DFT results

SrTcO3 (110) (space group C2/m) (d_slab = 10.4 Å) was studied in HSE06, where its mean nearest-neighbour (NN) spacing equals 1.964 Å, its film thickness measured between the outermost atomic centers equals 9.152 Å and its shortest interatomic distance d_min equals 1.759 Å.
Within PBEsol, EuCo2P2 (100) (space group I4/mmm) (d_slab = 7.6 Å) is found to have a mean nearest-neighbour (NN) spacing of 2.283 Å, a film thickness measured between the outermost atomic centers of 6.111 Å and a shortest interatomic distance d_min of 2.113 Å.
NbCrGaC (11-20) (space group P63mc) (d_slab = 6.0 Å) was studied in PBEsol, where its mean nearest-neighbour (NN) spacing equals 2.089 Å, its film thickness measured between the outermost atomic centers equals 4.598 Å and its shortest interatomic distance d_min equals 1.849 Å.
marcasite-type OsTe2 (100) (d_slab = 21.1 Å) was studied in r²SCAN, where its mean nearest-neighbour (NN) spacing equals 2.611 Å, its film thickness measured between the outermost atomic centers equals 20.94 Å and its shortest interatomic distance d_min equals 2.509 Å.
The (110) surface of In2GeS (space group I-42d) (8.5 Å film) was studied in HSE06, where its mean nearest-neighbour (NN) spacing equals 2.585 Å, its film thickness measured between the outermost atomic centers equals 7.484 Å and its shortest interatomic distance d_min equals 2.547 Å.
Within r²SCAN, the (11-20) surface of Y3PtZn2 (space group P-3m1) (9.8 Å film) is found to have a mean nearest-neighbour (NN) spacing of 2.895 Å, a film thickness measured between the outermost atomic centers of 7.697 Å and a shortest interatomic distance d_min of 2.773 Å.
Within HSE06, InBiSe2 (11-20) (space group R3m) (d_slab = 4.2 Å) is found to have a mean nearest-neighbour (NN) spacing of 2.730 Å, a film thickness measured between the outermost atomic centers of 2.375 Å and a shortest interatomic distance d_min of 2.665 Å.
BaSn2Ge2 (100) (space group I4/mmm) (d_slab = 7.4 Å) was studied in r²SCAN, where its mean nearest-neighbour (NN) spacing equals 2.931 Å, its film thickness measured between the outermost atomic centers equals 4.985 Å and its shortest interatomic distance d_min equals 2.595 Å.
MgRuAs (10-10) (space group P-62m) (d_slab = 11.6 Å) was studied in r²SCAN, where its mean nearest-neighbour (NN) spacing equals 2.543 Å, its film thickness measured between the outermost atomic centers equals 10.30 Å and its shortest interatomic distance d_min equals 2.420 Å.
Cd2HgSSe2 (010) (space group Cmc21) (d_slab = 3.7 Å) was studied in HSE06, where its mean nearest-neighbour (NN) spacing equals 2.509 Å, its film thickness measured between the outermost atomic centers equals 1.954 Å and its shortest interatomic distance d_min equals 2.463 Å.
Within r²SCAN, Y2CuAs2 (11-20) (space group P63/mmc) (d_slab = 4.1 Å) is found to have a mean nearest-neighbour (NN) spacing of 2.652 Å, a film thickness measured between the outermost atomic centers of 2.415 Å and a shortest interatomic distance d_min of 2.465 Å.
Within r²SCAN, LaZnSi (11-20) (space group P-6m2) (d_slab = 16.7 Å) is found to have a mean nearest-neighbour (NN) spacing of 2.663 Å, a film thickness measured between the outermost atomic centers of 14.73 Å and a shortest interatomic distance d_min of 2.378 Å.
Within r²SCAN, ZrNiCuAl (11-20) (space group P-6m2) (d_slab = 8.3 Å) is found to have a mean nearest-neighbour (NN) spacing of 2.484 Å, a film thickness measured between the outermost atomic centers of 6.262 Å and a shortest interatomic distance d_min of 2.367 Å.
YMnNiGe2 (100) (space group I-4m2) (d_slab = 6.0 Å) was studied in r²SCAN, where its mean nearest-neighbour (NN) spacing equals 2.512 Å, its film thickness measured between the outermost atomic centers equals 4.479 Å and its shortest interatomic distance d_min equals 2.335 Å.
Within HSE06, Rb2ZrCl4Br2 (010) (space group C2/m) (d_slab = 14.5 Å) is found to have a mean nearest-neighbour (NN) spacing of 2.726 Å, a film thickness measured between the outermost atomic centers of 14.44 Å and a shortest interatomic distance d_min of 2.428 Å.
Au5Ag4Zn4 (110) (space group I4/m) (d_slab = 7.1 Å) was studied in r²SCAN, where its mean nearest-neighbour (NN) spacing equals 2.650 Å, its film thickness measured between the outermost atomic centers equals 6.318 Å and its shortest interatomic distance d_min equals 2.592 Å.
Within PBEsol, the (100) surface of IrSn4 (space group P4/nbm) (6.3 Å film) is found to have a mean nearest-neighbour (NN) spacing of 2.735 Å, a film thickness measured between the outermost atomic centers of 4.317 Å and a shortest interatomic distance d_min of 2.662 Å.
Within PBEsol, the (001) surface of IrCo8 (space group I4/mmm) (3.5 Å film) is found to have a mean nearest-neighbour (NN) spacing of 2.328 Å, a film thickness measured between the outermost atomic centers of 1.647 Å and a shortest interatomic distance d_min of 2.308 Å.
Within r²SCAN, IrF3 (10-10) (space group R-3c) (d_slab = 4.3 Å) is found to have a mean nearest-neighbour (NN) spacing of 1.949 Å, a film thickness measured between the outermost atomic centers of 5.140 Å and a shortest interatomic distance d_min of 1.866 Å.
LaAuO (11-20) (space group R-3m) (d_slab = 6.1 Å) was studied in HSE06, where its mean nearest-neighbour (NN) spacing equals 2.471 Å, its film thickness measured between the outermost atomic centers equals 4.337 Å and its shortest interatomic distance d_min equals 2.268 Å.
Ta3Mo3C4 (110) (space group P4mm) (d_slab = 8.8 Å) was studied in r²SCAN, where its mean nearest-neighbour (NN) spacing equals 2.091 Å, its film thickness measured between the outermost atomic centers equals 6.881 Å and its shortest interatomic distance d_min equals 1.987 Å.
Within HSE06, AlBP2 (100) (space group Pmn21) (d_slab = 12.1 Å) is found to have a mean nearest-neighbour (NN) spacing of 2.051 Å, a film thickness measured between the outermost atomic centers of 11.34 Å and a shortest interatomic distance d_min of 1.873 Å.
A slab model of the (0001) surface of NbRu3 (roughly 9 Å in thickness, outermost Ru sites occupied by Co) was studied in PBEsol, where its mean nearest-neighbour (NN) spacing equals 2.521 Å, its thickness excluding van der Waals radii equals 6.199 Å and its nearest-neighbor distance between a substituted site and the rest of the film equals 2.525 Å.
The (10-10) surface of Sc3ZnAl3Si2 (space group P-62m) (11.6 Å film) was studied in r²SCAN, where its mean nearest-neighbour (NN) spacing equals 2.612 Å, its film thickness measured between the outermost atomic centers equals 10.32 Å and its shortest interatomic distance d_min equals 2.535 Å.
Ti2AlO5 (001) (space group Cmcm) (d_slab = 4.8 Å) was studied in r²SCAN, where its mean nearest-neighbour (NN) spacing equals 1.811 Å, its film thickness measured between the outermost atomic centers equals 2.969 Å and its shortest interatomic distance d_min equals 1.716 Å.
Within PBEsol, a slab model of the (100) surface of Mo2CoB2 (roughly 11 Å in thickness, outermost Co sites occupied by Rh) is found to have a mean nearest-neighbour (NN) spacing of 2.064 Å, a thickness excluding van der Waals radii of 9.749 Å and a nearest-neighbor distance between a substituted site and the rest of the film of 2.140 Å.
V3W3Ge2 (10-10) (space group R32) (d_slab = 9.8 Å) was studied in r²SCAN, where its mean nearest-neighbour (NN) spacing equals 2.473 Å, its film thickness measured between the outermost atomic centers equals 8.397 Å and its shortest interatomic distance d_min equals 2.391 Å.
Zr2RhAu6 (010) (space group C2/m) (d_slab = 5.8 Å) was studied in r²SCAN, where its mean nearest-neighbour (NN) spacing equals 2.709 Å, its film thickness measured between the outermost atomic centers equals 4.166 Å and its shortest interatomic distance d_min equals 2.545 Å.
Within r²SCAN, TiVWMn (110) (space group F-43m) (d_slab = 6.4 Å) is found to have a mean nearest-neighbour (NN) spacing of 2.534 Å, a film thickness measured between the outermost atomic centers of 4.391 Å and a shortest interatomic distance d_min of 2.452 Å.
A slab model of the (100) surface of RuB2 (roughly 10 Å in thickness, outermost Ru sites occupied by Co) was studied in PBEsol, where its mean nearest-neighbour (NN) spacing equals 1.875 Å, its thickness excluding van der Waals radii equals 8.359 Å and its nearest-neighbor distance between a substituted site and the rest of the film equals 1.954 Å.
Within PBEsol, the (110) surface of ScNbP (space group Pnma) (9.4 Å film) is found to have a mean nearest-neighbour (NN) spacing of 2.565 Å, a film thickness measured between the outermost atomic centers of 8.789 Å and a shortest interatomic distance d_min of 2.440 Å.
Within r²SCAN, BeZnGe2As4 (100) (space group I-42m) (d_slab = 8.3 Å) is found to have a mean nearest-neighbour (NN) spacing of 2.335 Å, a film thickness measured between the outermost atomic centers of 7.467 Å and a shortest interatomic distance d_min of 2.252 Å.